ZnYInGeN4 (space group C2) by TPSSh (remark: doubtful: it includes the strain energy of another functional's geometry) -> alloy formation enthalpy from the I4̄2m parent compounds ZnY₂GeN₄ and ZnIn₂GeN₄ -18.43 meV/atom
Zn₂Y₃InGe₂N₈ (space group C2, monoclinic) by TPSSh (remark: doubtful: it includes the strain energy of another functional's geometry) -> alloy formation enthalpy from the I4̄2m parent compounds ZnY₂GeN₄ and ZnIn₂GeN₄ -6.392 meV/atom